At the LDA on r²SCAN+rVV10 geometries level, an isolated slab of 6 cation layers cleaved from bulk α-Ga$_2$O$_3$ (corundum, R-3c) along the (11-20) plane (indexing cell 5.0 Å × 5.0 Å × 13.4 Å, H$_2$O uptake of 2 per 39 Å² per side) (remark: not checked against measurements) shows an energy relative to the bulk β (C2/m) phase and free H2O at 0 K of 13.3 meV per cation and an energy of the crystal that it was cut from relative to the bulk β (C2/m) phase of -6.1 meV per cation.